First-principles data

When an O atom (bonded to 3 In and 1 Zn at 2.07 to 2.28 Å) in amorphous In-Zn-O with In:Zn = 5:1 (defect-free quenched configuration #2) is calculated with LAK on r2SCAN geometries (remark: such values missed their lab check; a learned potential made the glass), the quadrupole coupling C_Q of ¹⁷O is 3.26 MHz.
We ran PBE0-D3(BJ) on gaseous PMe2(SiH3) and found that its dipole moment is 1.33 D, its HOMO energy is -6.58 eV, its calculated HOMO-LUMO gap is 6.34 eV, its zero-point energy is 263.7 kJ/mol, its standard entropy at 298 K is 349 J/(mol K) and its harmonic wavenumber of the strongest infrared band is 877 cm-1.
We ran DD-RSH-CAM on a Li atom occupying a Hf lattice site (LiHf) in o-HfO2 (Pca2_1, no. 29) (remark: a further charge may be stable) and found that its highest stable charge is 1 e and its lowest stable charge is -3 e.
We ran HSE06 on r2SCAN geometries on SnO2 (tetragonal, P42/mnm) with 3.12% Ta occupancy of the Sn site (8.6×10²⁰ cm⁻³) (neutral dopants in a periodic supercell, undoped r2SCAN lattice parameters, without SOC) (remark: not checked against measurements) and found that its mean energy of the second-lowest Ta d level in the conduction band (above the valence band edge) is 5.59 eV, its bottom of the second-lowest Ta d level in the conduction band (above the valence band edge) is 5.20 eV, its top of the second-lowest Ta d level in the conduction band (above the valence band edge) is 5.75 eV, its filling of the second-lowest Ta d level in the conduction band is 0.0 % and its share on Ta of the second-lowest Ta d level in the conduction band is 65 %.
When FeAl6 (Cmcm) (r2SCAN structure, axes b < a < c) is calculated with LAK + Boltzmann transport with a constant mean free path (remark: the same calculation in r2SCAN missed its lab check; a component's sign depends on the scattering that is assumed; so anisotropic that a polycrystal's value can lie far from the mean), the ordinary weak-field Hall coefficient at 295 K (negative if electron-like) (field along a) is -0.651 ×10⁻¹⁰ m³/C, the ordinary weak-field Hall coefficient at 295 K (negative if electron-like) (field along b) is -6.09 ×10⁻¹⁰ m³/C, the ordinary weak-field Hall coefficient at 295 K (negative if electron-like) (field along c) is 12.4 ×10⁻¹⁰ m³/C and the ordinary weak-field Hall coefficient at 295 K (negative if electron-like) (averaged over directions) is 1.87 ×10⁻¹⁰ m³/C.
When the gas-phase addition MoO2I2 + HCHO → Mo(HCOO)(OH)I2 is calculated with PW6B95-D3(BJ)//ωB97X-D3(BJ) (remark: not checked against measurements), the transition-state enthalpy at 298 K (relative to the separated reactants, singlet path, step 2 of 2) is 193.9 kJ/mol.
We ran PBEsol on r2SCAN geometries on Rh substituting for Ta in amorphous Ta40W35Si25 (averaged over the different sites) (remark: not checked against measurements; a learned potential made the glass; only 2 sites gave a value) and found that its substitution energy (against bulk Rh and bulk Ta) is -0.28 eV.
When the gas-phase reaction Ga(iPr)3 → GaH(iPr)2 + propene is calculated with ωB97M(2)//PBE0-D3(BJ) (remark: the same calculation in ωB97M-V missed its lab check), the activation enthalpy at 298 K (one step) is 136.6 kJ/mol.